Formula; Space group; Method; Remark; Density of states within about 0.2 eV of the Fermi level [states/eV per atom]
Ru2NiGe2; I4mm, #107; r²SCAN; doubtful: the average over energy may be far from the value at the Fermi level itself, and can even change the other way; 0.846